According to DFT-r2SCAN, an O atom (bonded to 4 In; 2.75 Å from the defect) at interstitial H (charge -1; as a hydroxyl; nearest metals Zn at 2.3 Å, Zn at 2.5 Å, In at 2.6 Å, In at 2.6 Å and In at 2.8 Å) in a-InZnO (In:Zn = 1:2) (remark: such values missed their lab check; a learned potential made the glass; it may ionize in a larger cell; metals trap two of the electrons, and in HSE06 such forms are almost never as stable as charge +1; includes a lasting rearrangement of the glass; the sign means little, as η is near 1) has a C_Q (e²qQ/h) of ¹⁷O of -1.20 MHz and an electric-field-gradient (EFG) asymmetry η of 0.97.
According to TASK on r2SCAN geometries, Zn-substituted InSb (F-43m, 6.25% Zn occupancy on the In site, 9.0×10²⁰ cm⁻³) (periodic impurity array (q = 0), undoped r2SCAN+rVV10 latt. params., w/o SOC) (remark: not checked against measurements) has a penetration of the Fermi level into the valence band of 0.315 eV and a height of the conduction-band minimum (CBM) above the Fermi energy of 0.747 eV.
According to DFT-PBEsol, a random distribution of Ru on the Ta sublattice of ditantalum nitride (Ta2N) (P-3m1, No. 164) (12.1 defects per 100 lattice sites, i.e. 18% of the Ta sublattice) has a typical nearest-neighbor distance d(Ru–Ru) of 2.85 Å, a typical shortest Ru–N distance for each Ru atom of 2.16 Å, a typical shortest Ru–Ta distance for each Ru atom of 2.58 Å, a typical nearest-neighbor distance d(N–N) of 2.96 Å, a typical shortest N–Ta distance for each N atom of 2.11 Å and a typical nearest-neighbor distance d(Ta–Ta) of 2.92 Å.
According to r2SCAN+rVV10, ZrO2:N,H in the polar Pca21 orthorhombic phase, 1.56% N and 1.56% H anion-site substitution (σ = 0, Zr32O62NH supercell) (remark: not checked against measurements) has an a of 5.267 Å, a cell length b of 5.061 Å and a unit-cell parameter c of 5.090 Å.
At the r2SCAN+rVV10 level, Si(OEt)4 adsorbed on fluorinated rutile TiO2(110), with 5.2 terminal F and 5.2 bridging F per nm² (not dissociated, surface concentration 0.87E14 cm-2) (remark: the surface is metastable, as it has a lower form; a bond of the surface opens) shows a shortest O-Ti bond length between adsorbate and surface of 2.19 Å, a largest C-O bond length change upon adsorption of 0.043 Å, a largest Si-O bond length change upon adsorption of 0.029 Å and a largest C-H bond length change upon adsorption of -0.010 Å.
At the DFT-PBEsol level, a single aluminum adatom at the B-type step edge, with its triangular microfacet, on ruthenium (0001) (remark: the same calculation in r2SCAN+rVV10 missed its lab check on barriers) shows an energy barrier for adatom hops across the upper terrace of 0.200 eV, an activation energy for adatom hopping along the foot of the step of 0.319 eV, an interlayer hopping barrier Ea, upper step edge → lower terrace of 0.646 eV, an ESB for a descending hop (descent transition state relative to terrace transition state) of 0.584 eV, an Eex for descent of the step (from the upper edge) of 0.718 eV and an ESB for descent by exchange (descent transition state relative to terrace transition state) of 0.656 eV.
At the LAK on r2SCAN geometries level, an O atom (neighbours Ga at 1.83 Å (which has 4 O), Ga at 1.92 Å (4 O), Ga at 1.96 Å (5 O), Zn at 2.39 Å (5 O); 3.71 Å from the defect) at an O vacancy (charge +2; the missing O was bonded to 3 Ga; nearest metals Ga at 1.9 Å, Ga at 2.6 Å, Ga at 2.8 Å, Ga at 3.0 Å and Ga at 3.0 Å) in amorphous Ga-Zn oxide (Ga:Zn = 5:1) (remark: such values missed their lab check; a learned potential made the glass; includes a lasting rearrangement of the glass; the sign means little, as η is near 1) shows a C_Q (e²qQ/h) of ¹⁷O of -3.13 MHz and an electric-field-gradient (EFG) asymmetry η of 0.98.
At the DFT-r2SCAN level, an O atom (bonded to 3 Ga; 3.35 Å from the defect) at an O vacancy holding one H (charge +1; as H on metal; the missing O was bonded to 2 Ga and 1 Zn; nearest metals Ga at 1.8 Å, Ga at 2.7 Å, Zn at 3.0 Å, Zn at 3.5 Å and Ga at 3.6 Å) in a-GaZnO (Ga:Zn = 1:1) (remark: such values missed their lab check; a learned potential made the glass) shows a C_Q (e²qQ/h) of ¹⁷O of 5.82 MHz and an electric-field-gradient (EFG) asymmetry η of 0.24.
According to r2SCAN with HSE06 band edges, an interstitial Mn atom in alpha-aluminum fluoride (remark: a lower state may be missing; an unsure finite-size correction; such peaks were too low in GaN) has a luminescence peak if a centre of charge +1 captures a hole radiatively of 6.15 eV.
At the PBE0-D3(BJ)/SMD//B3LYP-D4 level, the cleavage of the Zr–O bond by HCl in water for the Zr(OH)2F-OZr(OH)3 cluster model of ZrO2 (3 additional explicit water molecules, 1 M preassociated etchant, incoming ligand binds to the metal first) (remark: this method missed its lab check; the metal has fewer neighbors than in many solids, so may react far more easily than its film; the metal may hold too few waters; ωB97M-V's barriers on metals are below measured ones; forms with a further bridge, which can be much lower, were left out) shows a Gibbs free energy barrier at 25 °C (largest rise from the reactants or any preceding minimum, including off-path minima) of 48.6 kJ/mol and a log₁₀(k_TST/s⁻¹) per bond (25 °C, [preassociated etchant] = 1 M) of 4.3.
According to LAK on r2SCAN geometries, an O atom (bonded to 2 Ga and 2 Zn; 3.70 Å from the defect) at an O vacancy holding one H (charge -1; as H on metal; the missing O was bonded to 2 Ga and 1 Zn; nearest metals Ga at 1.6 Å, Zn at 1.8 Å, Ga at 3.1 Å, Zn at 3.4 Å and Ga at 3.5 Å) in amorphous Ga-Zn oxide (Ga:Zn = 2:1) (remark: such values missed their lab check; a learned potential made the glass; metals trap two of the electrons) has a C_Q (e²qQ/h) of ¹⁷O of -2.38 MHz.
According to r2SCAN with a full core hole, an O atom (neighbours In at 2.10 Å (which has 5 O), In at 2.14 Å (5 O), In at 2.20 Å (5 O), In at 2.55 Å (7 O)) in a-InZnO (In:Zn = 5:1) (melt-quench model no. 3, without defects, 1 eV smearing, energy calibration from the experimental ZnO peak position) (remark: not checked against measurements; a learned potential made the glass) has a σ_peak (O K-edge absorption, 1st of 2 peaks) of 1.13 Mb and a cross section at the 2nd of 2 maxima in the O K-edge NEXAFS of 0.87 Mb.
According to HISS, a normal Ge–Ge bond carrying 2 additional F atoms close to the interface of GeO2 on Ge(001) (1.1 Å from interface 1 on the Ge side) (remark: one site in one model; shallow levels aren't counted) has a stable defect charge state q from VBM to CBM of Ge of 0.00 e.
According to rev-vdW-DF2, cleavage of SiH2Cl2* into SiHCl2* and H* on CsCl-structured RuSi(110) with Ru/Si termination and 12.3 preadsorbed O per nm² (supercell area of 0.97 nm²) (remark: this method missed its lab check on clean surfaces' barriers; the layer has a lower arrangement that the search missed; the surface itself rearranges; the search may have missed a lower arrangement of the layer; may include a further rebuilding of the surface; any barrier to entering the layer is left out; no saddle, and the path may rise further) has an E_max(proposed path) − E(gas-phase reactant) of 0.06 eV.
According to PBE0-D3(BJ) on r2SCAN+rVV10 geometries, the reaction P=O + HCl → P(Cl)-OH of one molecule with one P=O bond in BPSG with an atomic ratio B:P:Si = 3:2:14 (modeled as Si28B6P4O75) (at one 1.46 Å bond picked as typical, with the attacked P bonded to 4 O, and the double bond's O to 1 P) (remark: the same calculation in r2SCAN+rVV10 missed its lab check on reaction energies; the glass is a bond-switching model; the molecule splits at another bond first) has a product-state energy with the free molecule plus empty glass as the zero of energy (negative = more stable) of 0.89 eV.
According to HSE06-D3(BJ)//r2SCAN+rVV10, the reaction Cu(OiPr)2* → Cu vacancy + Cu(OiPr)2(g) at a top Cu atom (originally bonded to 4 Cl) on CuCl2 (001) surface (1.67 nm² supercell) (remark: not checked against measurements; a lower magnetic state may exist; a state may be metastable; its electronic state is in doubt) has an energy change on desorption of the etch product of 3.45 eV.
At the r2SCAN on HSE06 geometries level, an interstitial F atom complexed with a substitutional Te dopant in silicon-I (charge 0, spin 1/2, about C3v symmetry, nucleus: Si with 1 F at 1.72 Å, 3 Si at 2.36 Å and 1 Te at 2.90 Å, 4.5 Å from the atom with the most spin) (remark: the cell is far too small for this state; sensitive to the k-mesh) shows an integrated spin magnetization in the atom's Voronoi volume of 0.005 electrons.
According to RPBE on r2SCAN geometries, one impact of a neutral 25 eV Kr atom on amorphous SiO2 covered with Si-CH3 at 4.1 per 100 Å² (incident along the normal, on a line that passes 0.98 Å from H 1.2 Å above the top and 1.54 Å from H 1.4 Å above the top, slab at 0 K, at the moment of the greatest force on the projectile) (remark: not checked against measurements; one trajectory, not a mean; a learned potential made the glass) has a potential energy change ΔE_pot from the resting slab and far-off projectile of 7.22 eV.
According to PBE0-D3(BJ)/SMD//B3LYP-D4, H2O2/HCl oxidation of the Ge-H bond in the germanium cluster model Ge(GeH3)3-H, in water (one-step oxidation mechanism, with 3 additional explicit waters, etchant as a preformed complex at 1 M) (remark: this method missed its lab check; ωB97M-V's barriers for Ge and SiGe are far above those from measured etch rates) has a maximum Gibbs energy rise from the reactants or any minimum to a later transition state at 25 °C of 102.5 kJ/mol and a log₁₀(k_TST/s⁻¹) per bond (25 °C, [preassociated etchant] = 1 M) of -5.2.
At the LAK on r2SCAN geometries level, a Zn atom (neighbours O at 1.82, 1.84 and 1.97 Å; nearest metal Zn at 2.75 Å; 2.13 Å from the defect) at an O vacancy (charge +2; the missing O was bonded to 2 Ga and 2 Zn; nearest metals Zn at 2.1 Å, Ga at 2.5 Å, Ga at 2.6 Å, Ga at 2.6 Å and Zn at 2.7 Å) in amorphous Ga-Zn oxide (Ga:Zn = 1:2) (remark: such values missed their lab check; a learned potential made the glass) shows a ⁶⁷Zn quadrupolar coupling constant C_Q of 53.2 MHz and an electric-field-gradient (EFG) asymmetry η of 0.56.
According to PBEsol at r2SCAN's lattice, a Si-site vacancy complexed with a B atom occupying a Ge lattice site in zinc-blende Si0.5Ge0.5 (an ordered alloy, charge 0, C3v symmetry, local vibrational mode: the 2nd highest of 3, in a phonon gap) (remark: its lab check passed, but had no case like this; may depend on the cell's size and k-points) has a harm. freq. of 269 1/cm.
At the PBEsol on rescaled r2SCAN geometries level, the Cu_Rh-N_i pair in rhodium (Rh) (Fm-3m, No. 225) (separated by 3.32 Å, 3 host atoms adjacent to both, 6 Rh around N, 108-site supercell) (remark: not checked against measurements) shows an E_bind (> 0 attractive, < 0 repulsive) of 0.180 eV.
According to PBEsol ΔSCF on r2SCAN geometries, F on O's site next to a vacancy of O in α-quartz GeO2 (P3121) (charge +1, atom: O with 3 Ge at 1.85 to 2.04 Å, 2.0 Å from the defect) (remark: such values missed their lab check) has an O 1s core-electron binding energy shift (ΔCEBE) relative to the pristine lattice of 1.71 eV.
At the r2SCAN ΔSCF on r2SCAN+rVV10 geometries level, a surface Ti atom (bonded to 3 N, and to O and C of the adsorbate; 0.8 Å above the adsorbate-free surface's top heavy atom) beside intact adsorbed hexafluoroacetylacetone (enol) on TiN(111) with a complete NH monolayer at the would-be N positions (θ = 1.08 nm⁻²) (remark: its lab check passed, but had no case like this; an idealized termination; its calibration, in a metal, may not carry over; a bond of the surface opens) shows an EB(Ti 2p3/2) (EF = 0, calibrated to one experimental line) of 455.38 eV.
At the RPBE//rev-vdW-DF2 level, TaCl* dissociation to Ta* + Cl* on Cl-precovered (5.2 nm⁻²) Si-terminated TaSi2(10-12) (supercell area of 1.53 nm²) (remark: this method puts whole depositions too far uphill; the layer rearranges into a higher form than its reference, and a lower one may exist; the surface itself rearranges) shows a reaction energy E_rxn, non-interacting separate adsorbates of 1.79 eV.
At the harmonic transition-state theory on optB88-vdW//rev-vdW-DF2 level, the reaction AlH3(N(CH3)3)* → AlH2(N(CH3)3)* + H* on Al/Sc-terminated Al3Sc(111) precovered with 3.4 N(CH3)2 per nm² (supercell area of 1.16 nm²) (remark: the same calculation in rev-vdW-DF2 missed its lab check on clean surfaces' barriers; the layer rearranges into a higher form than its reference, and a lower one may exist; may be too fast, as any rise to the separated fragments isn't counted) shows a log10 of the reactive sticking coefficient at 300 °C, neglecting site blocking by the layer of -0.7.
According to DFT-HSE06, interstitial O near the interface of amorphous HfO2 on amorphous Al2O3 (4.4 Å into the amorphous HfO2 from interface 2, bonded to 1 Hf + 2 O at charge +2, bonded to 3 Hf at charge -2) (remark: one site in one model; a metastable level; the glass itself may hold the carrier; not converged with the cell's size; this method missed its lab check) has a thermodynamic transition level ε(-1/-2) relative to the valence band maximum of amorphous HfO2 of 0.64 eV, a trap level (-1/-2) below EC of a-HfO2 of 4.92 eV, a thermodynamic transition level ε(-1/-2) relative to the valence band maximum of amorphous Al2O3 of 0.38 eV and a trap level (-1/-2) below EC of a-Al2O3 of 5.06 eV.
According to r2SCAN ΔSCF, an In atom (neighbours O at 2.09, 2.11, 2.16, 2.20, 2.22 and 2.26 Å; nearest metal Ga at 3.07 Å) in a-InGaO (In:Ga = 1:2) (pristine structure from quench run 6) (remark: not checked against measurements; a learned potential made the glass) has an In 3d XPS binding energy shift vs. the mean over In atoms in the defect-free film of -0.03 eV.
At the r2SCAN+rVV10 level, polar orthorhombic (Pca21) ZrO2 with Zn on 3.12% of the cation sites and compensating vacancies on 1.56% of the O sites ((111) film at 0% biaxial strain, one quasi-random Zr31ZnO63 cell, lowest unconstrained path found for polarization reversal in 32 formula units) (remark: not checked against measurements) shows a ferroelectric switching barrier of 25.0 meV per formula unit.
At the DFT-PBEsol level, Mo migration by the interstitial mechanism in wurtzite BeO (P63mc) (path: the lowest for long-range travel within one plane, charge +2) (remark: the supercell may bias an open shell's anisotropy; not checked against measurements) shows a dE_m/dε for in-plane biaxial strain, (001) plane (ε > 0 in tension) of -49 meV/%, a minimum strain derivative of the migration barrier over orientations, uniaxial stress along [100] (tensile strain positive) of -67 meV/% and an upper limit over orientations of the slope of hopping barrier versus tensile strain, uniaxial loading along [100] of 46 meV/%.
According to r2SCAN+rVV10//rev-vdW-DF2, the conversion of adsorbed CH3OH to adsorbed CH2OH plus adsorbed hydrogen on Ir(111) covered beforehand by 1.9 hfac per nm² (1.61 nm² cell, hfac: hexafluoroacetylacetonate) (remark: the same calculation in rev-vdW-DF2 missed its lab check on clean surfaces' barriers; the clean surface's cell may differ in width) has a change in transition-state energy from the clean surface, with both energies relative to the gas of -0.09 eV.
According to a mean-field microkinetic model on RPBE//rev-vdW-DF2 (worse than guessing on published processes), thermal ALD of ZrAl3 on Al-terminated D023-ZrAl3(110) from ZrBr4, then AlH3(N(CH3)3) (doses: 10 Pa for 2 s then 100 Pa for 10 s, with 5 s purges) (remark: this model missed its lab check; some by-products' volatility is assumed; the cycles deposit an excess of the co-reactant's metal, off the film's composition; the amount may depend on the film's assumed reach; the co-reactant alone keeps depositing its own metal) has a net growth per cycle (GPC) of Al at 300 °C of 1.2e+06 atoms/nm², a net growth per cycle (GPC) of Zr at 300 °C of 6.2 atoms/nm², a net growth per cycle (GPC) of Al at 400 °C of 5.9e+06 atoms/nm² and a net growth per cycle (GPC) of Zr at 400 °C of 5.7 atoms/nm².